Calculated properties

Ti5Mo3 (P4/mmm), (110) slab, 9.0 Å thick film by PET-OMAD-S (machine-learned potential) → specific surface energy 2.1 J/m2
4H-silver (P63/mmc), (11-20) slab, 4.3 Å thick film by HSE03 (remark: doubtful: it includes the strain energy of another functional's geometry) → specific surface energy 0.9 J/m2; vs experiment: Ag (Fm-3m): mean surface energy = 1.14 J/m² (crystal-vapour)
V4Mo5 (I4/mmm), (100) slab, 9.1 Å thick film by SCAN+rVV10 (remark: doubtful: it includes the strain energy of another functional's geometry) → specific surface energy 3.8 J/m2
BaInTeO6 (P312), (11-20) slab, 8.2 Å thick film by HISS (remark: doubtful: it includes the strain energy of another functional's geometry) → specific surface energy 0.9 J/m2
Cu2NiO3 (Pmmn), (010) slab, 4.7 Å thick film by GGA-PBEsol (remark: not the ground state) → specific surface energy 0.9 J/m2
Ti5GeSb2 (I4/mcm), (101) surface, 11.5 Å film by r²SCAN → specific surface energy 1.5 J/m2
Cu2In (Cmcm), (001) slab, 8.5 Å thick film by BEEF-vdW (remark: doubtful: it includes the strain energy of another functional's geometry) → specific surface energy 0.7 J/m2
Au3Bi5Sb (P31m), (10-10) slab, 5.9 Å thick film by PET-OMat-S (machine-learned potential) → specific surface energy 0.4 J/m2
FePd2Cu (P4/mmm), (110) slab, 7.7 Å thick film by HSE (remark: doubtful: it includes the strain energy of another functional's geometry) → specific surface energy 1.5 J/m2
IrCuO4 (I41md), (110) slab, 8.8 Å thick film by r²SCAN → specific surface energy 1.5 J/m2
TiAu3Zn2 (P4/mmm), (110) slab, 4.3 Å thick film by GGA-PBEsol → specific surface energy 1.2 J/m2
inverse Heusler Fe2CoAl, (110) slab, 9.9 Å thick film by HISS (remark: doubtful: it includes the strain energy of another functional's geometry) → specific surface energy 1.1 J/m2
PdZn5 (Amm2), (110) surface, 7.0 Å film by rev-vdW-DF2 (remark: doubtful: it includes the strain energy of another functional's geometry) → specific surface energy 0.8 J/m2
SrRhZnIn (R3m), (11-20) slab, 4.4 Å thick film by GGA-PBEsol → specific surface energy 0.9 J/m2
AuAg2Sn4 (C2/m), (001) slab, 11.0 Å thick film by r²SCAN → specific surface energy 0.6 J/m2
BaCo2F6 (P-31m), (11-20) slab, 10.6 Å thick film by r2SCAN+rVV10 (remark: doubtful: it includes the strain energy of another functional's geometry) → specific surface energy 0.6 J/m2
schreibersite (Fe2NiP), (110) slab, 12.5 Å thick film by GGA-PBEsol → specific surface energy 1.9 J/m2
CaGa2Al2 (P4/nmm), (100) surface, 8.6 Å film by GGA-PBEsol → specific surface energy 0.9 J/m2
RuRhCoAl3 (P3m1), (11-20) slab, 8.3 Å thick film by MACE-MPA-0 (machine-learned potential) → specific surface energy 2.1 J/m2
ScOsGe (P-62m), (10-10) slab, 6.0 Å thick film by GGA-PBEsol → specific surface energy 2.4 J/m2
silicon disulfide (Pna21), (010) slab, 11.6 Å thick film by DFT-LDA (remark: doubtful: it includes the strain energy of another functional's geometry) → specific surface energy 0.8 J/m2
PbVO3Cl (Pnma), (001) slab, 10.7 Å thick film by TM (remark: doubtful: it includes the strain energy of another functional's geometry) → specific surface energy 0.3 J/m2
SrMg2Zn2In2 (R-3m), (11-20) surface, 11.5 Å film by r2SCAN+D3(BJ)+SOC (remark: doubtful: it includes the strain energy of another functional's geometry) → specific surface energy 0.9 J/m2
LaRhSi2 (Cmcm), (001) slab, 6.3 Å thick film by r²SCAN (remark: doubtful: it includes the strain energy of another functional's geometry) → specific surface energy 1.3 J/m2